Computed values

When Ca2HfVN4 (space group P2/m) is calculated with MACE-MPA-0 (machine-learned potential), the lowest optical-branch frequency at the BZ center (negative for an imaginary mode) is -202.2 cm^-1.
We ran GGA-PBEsol on D022 TaAl3 (space group I4/mmm) (sheared by +2.25% between the [100] and [001] axes) and found that its lowest optical-branch frequency at the BZ center (negative for an imaginary mode) is 162.7 cm^-1.
We ran HSE on lanthanum hafnium oxide (La2Hf2O7) (space group C2/m) and found that its lowest optical-branch frequency at the BZ center (negative for an imaginary mode) is 81.26 cm^-1.
We ran r²SCAN+D3(BJ) on Hg2BrI (space group P4_2cm) (same cell size and shape as Au2BrI) and found that its lowest optical-branch frequency at the BZ center (negative for an imaginary mode) is -77.08 cm^-1.
We ran PET-OMat-S (machine-learned potential) on Nb2OsNiSn2 intermetallic (space group I-42d) and found that its lowest optical-branch frequency at the BZ center (negative for an imaginary mode) is 85.50 cm^-1.
We ran HSE06+D3(BJ) on SnPtS2Se2 (space group C2/m) (-0.8% [001] uniaxial strain) and found that its lowest optical-branch frequency at the BZ center (negative for an imaginary mode) is 87.07 cm^-1.
We ran AM05 on Ag3BiSe4 (space group P-43m) and found that its lowest optical-branch frequency at the BZ center (negative for an imaginary mode) is 23.47 cm^-1.
We ran r²SCAN on Mg4Bi intermetallic (space group P-3m1) and found that its lowest optical-branch frequency at the BZ center (negative for an imaginary mode) is 34.09 cm^-1.
We ran PET-OMat-S (machine-learned potential) on MoRu2Ni2 (space group I4mm) (+4.5% shear strain between [001] and [110]) and found that its lowest optical-branch frequency at the BZ center (negative for an imaginary mode) is 105.2 cm^-1.
When niobium iridium silicide (NbIrSi) (space group F-43m) is calculated with PBE0+SOC, the lowest optical-branch frequency at the BZ center (negative for an imaginary mode) is 239.0 cm^-1.
We ran HSE on calcium silver germanide (CaAg2Ge2) (space group I4/mmm) (+1% [110] uniaxial strain) and found that its lowest optical-branch frequency at the BZ center (negative for an imaginary mode) is 62.72 cm^-1.
When PdNiSn4 (space group P4/mmm) (at 2 GPa) is calculated with r²SCAN, the lowest optical-branch frequency at the BZ center (negative for an imaginary mode) is 77.45 cm^-1.
We ran HSE on TiNbMoP3 (space group R3) and found that its lowest optical-branch frequency at the BZ center (negative for an imaginary mode) is 206.9 cm^-1.
We ran PET-OMat-S (machine-learned potential) on Pb2Si5C (space group Cmm2) and found that its lowest optical-branch frequency at the BZ center (negative for an imaginary mode) is 30.36 cm^-1.
We ran HSE on BaSrCa2As2O (space group I4mm) (on the lattice of BaSrCa2Sb2O) and found that its lowest optical-branch frequency at the BZ center (negative for an imaginary mode) is 67.07 cm^-1.
When rubidium lithium yttrium chloride (RbLi2YCl6) (space group R-3) (at p = 2 GPa) is calculated with SG4, the lowest optical-branch frequency at the BZ center (negative for an imaginary mode) is 52.53 cm^-1, the mean electronic dielectric constant ε_∞ is 2.701, the long-wavelength index of refraction (isotropic average) is 1.643 and the birefringence Δn (n_e − n_o) is -0.101.
When LaTeF (space group R-3m) is calculated with GGA-PBEsol, the lowest optical-branch frequency at the BZ center (negative for an imaginary mode) is 14.14 cm^-1, the κ_l,avg (300 K) is 1.920 W m⁻¹ K⁻¹, the lattice thermal conductivity κ_⊥ (normal to c) at room temperature is 2.021 W m⁻¹ K⁻¹, the lattice thermal conductivity κ_L along c at room temperature is 1.716 W m⁻¹ K⁻¹ and the average lattice thermal conductivity of the isotopically pure crystal at room temperature is 1.926 W m⁻¹ K⁻¹.
When rocksalt TiC (space group Fm-3m) (+2% [111] uniaxial strain) is calculated with HSE, the lowest optical-branch frequency at the BZ center (negative for an imaginary mode) is 505.8 cm^-1.
We ran PBEsol+D3(BJ) on Al4P3As (space group P3m1) and found that its lowest optical-branch frequency at the BZ center (negative for an imaginary mode) is 63.49 cm^-1, its mean electronic dielectric constant ε_∞ is 8.627 and its long-wavelength index of refraction (isotropic average) is 2.937.
We ran GGA-PBEsol on RhPt2Zn intermetallic (space group Cmmm) (ε_biax = -3% in the (001) plane) and found that its lowest optical-branch frequency at the BZ center (negative for an imaginary mode) is 75.03 cm^-1.
When barium yttrium gold telluride (BaYAuTe3) (space group P2_1/m) is calculated with PET-OMAD-S (machine-learned potential), the lowest optical-branch frequency at the BZ center (negative for an imaginary mode) is 31.74 cm^-1.
We ran SevenNet-0 (machine-learned potential) on PdAuAgIn (space group I-4m2) (-3.6% biaxial strain in the (100) plane) and found that its lowest optical-branch frequency at the BZ center (negative for an imaginary mode) is 66.89 cm^-1.
We ran MACE-MPA-0 (machine-learned potential) on lanthanum gold oxide (LaAuO2) (space group R-3m) and found that its lowest optical-branch frequency at the BZ center (negative for an imaginary mode) is 77.01 cm^-1.
We ran PET-MAD-S 1.6+D3(BJ) (machine-learned potential) on potassium iridium sulfide (KIrS2) (space group R-3m) and found that its lowest optical-branch frequency at the BZ center (negative for an imaginary mode) is 116.1 cm^-1.